Computed values

ordered PtS₀.₅Se₁.₅ [P3m1] by LDA -> N(E) within ~0.4 eV of EF 0.235 states/eV per atom
Nb₂PdS₃Se₃, neutral Nb monovacancy (VNb) (next to 4 S and 3 Se) in a sheet, 27-atom cell by r²SCAN -> N(E) within ~0.4 eV of EF 0.188 states/eV per atom